low-density a-InGaZnO₄ (ρ = 5.24 g/cm³), In atom (bonded to 4 O; 3.14 Å from the defect) at an O vacancy holding one H (charge -1; as H on metal; the missing O was bonded to 2 Ga and 1 Zn; nearest metals Ga at 1.4 Å, Ga at 1.4 Å, Zn at 1.9 Å, Ga at 3.8 Å and In at 3.8 Å) by HSE06 on r2SCAN geometries (remark: such values missed their lab check, which had only other elements; a learned potential made the glass; metals trap two of the electrons, and in HSE06 such forms are almost never as stable as charge +1) -> ¹¹⁵In NQCC (C_Q) 238 MHz